Computed values

At the PET-MAD-S 1.6 (machine-learned potential) level, Ag1 Al1 S2 in R3̄m shows an E − E(I4̄2d) of 58.60 meV/atom.

At the PBEsol level, Al1 Au3 Ga2 O6 in C2/m shows a volume of 11.7 Å^3/atom.

At the PET-OMAD-S (machine-learned potential) level, C1 Nb1 Ru1 Ta1 in P6̄m2 shows a softest optical mode frequency at q = 0 (negative if unstable) of 39.31 cm^-1.

At the PBEsol level, Ni1 Si1 Zr1 in P6₃mc (same cell size and shape as TiNiSi) shows an ab-plane electron-phonon resistivity at 300 K of 23.42 μΩ·cm, an e-ph resistivity at 300 K (I ∥ c) of 54.61 μΩ·cm, an electron-phonon coupling constant λ of 0.182 and an electron mean free path λ (300 K) of 18.43 nm.